Simulation summary

formula	case	method	remark	fraction of surface area covered by the molecules' vdW spheres	maximum gap diameter, d_max [Å]	mean vertical distance from the surface to the molecules' topmost atoms [Å]
disordered RuO2 layer on Ru(0001), with 3.8 OH per nm² (a model of ruthenium's native oxide)	inhibitor layer of acetylacetone (enol) (bound by Hacac + OH* → C5H7O2* + H2O), 1.57 nm² cell, 0.6 molecules per nm²	r2SCAN+rVV10	one patch of a glass that a learned potential made; sensitive to the site	0.18	9.5	4.3
Cu(111) (clean surface)	inhibitor layer of methoxytrimethylsilane (bound by SiMe3(OMe) → SiC4H11O* + ½ H2), lateral cell area 1.48 nm², 0.7 molecules per square nanometre	r2SCAN+rVV10	this layer may not form	0.24	8.0	5.3
Ru(0001) (clean surface)	inhibitor layer of bis(dimethylamino)dimethylsilane (bound by SiMe2(NMe2)2 → SiC6H17N2* + ½ H2), lateral cell area 1.57 nm², 0.6 molecules per square nanometre	r2SCAN+rVV10	-	0.34	7.4	5.2
hydroxylated hexagonal La2O3(0001), with 10.0 OH per nm²	inhibitor layer of aniline (bound by aniline + OH* → C6H6N* + H2O), 1.20 nm² cell, 0.8 molecules per nm²	r2SCAN+rVV10	sensitive to the site; the slab has a lower form	0.28	7.1	3.6
amorphous SiO2 with 4.1 OH per nm²	full inhibitor layer of 3-hexyne (bound by hexyne + H* → C6H11*), 1.45 nm² cell, 3.4 molecules per nm²	r2SCAN+rVV10	one patch of a glass that a learned potential made; the slab has a lower form; this layer may not form	0.94	1.2	4.4
W(110) (clean surface)	inhibitor layer of hexanethiol (bound by HexSH → C6H13S* + ½ H2), lateral cell area 1.48 nm², 0.7 molecules per square nanometre	r2SCAN+rVV10	-	0.27	8.3	5.3
OH-terminated amorphous Al2O3 (7.2 OH nm⁻²)	inhibitor layer of butanal (bound by butanal → C4H8O*), lateral cell area 1.11 nm², 0.9 molecules per square nanometre	r2SCAN+rVV10	one patch of a glass that a learned potential made; the slab has a lower form; this layer may not form	0.27	7.6	3.4
Si(100)-(2×1):H with one H per dimer atom	inhibitor layer of ethanol (bound by EtOH → C2H5O* + H*, opening a bond of the surface), lateral cell area 1.18 nm², 0.8 molecules per square nanometre	r2SCAN+rVV10	this layer may not form	0.16	9.7	4.6